Simulation summary

PBEsol on HSE06 geometries run on rutile SnO2 in P42/mnm, Cr-on-Sn substitution (Cr_{Sn}), charge +2, spin 1, about C2v symmetry, nucleus: Cr with 6 O at 1.67 to 2.26 Å, part of the defect and with the most spin (remark: not checked against measurements) finished: ⁵³Cr quadrupole coupling constant = -31.5 MHz
PBEsol on HSE06 geometries run on rutile TiO2 in P42/mnm, Cr on Ti's site, charge +1, spin 1/2, about C1 symmetry, nucleus: Cr with 6 O at 1.62 to 2.25 Å, part of the defect and with the most spin (remark: not checked against measurements) finished: ⁵³Cr quadrupole coupling constant = -33.1 MHz